Computed values

crystal, space group, system, functional, "S site moment, m(S) [μ_B]"
cubic Ni, "Fm-3m, cubic", "atomic sulfur adsorbed on the (111) surface, S in a mid-terrace fcc site on unreconstructed vicinal (332), coordinated to 3 terrace Ni, close-packed B-type steps (triangular microfacet), terrace width 11.3 Å, one S per 7.3 Å of step", GGA-PBEsol, 0.0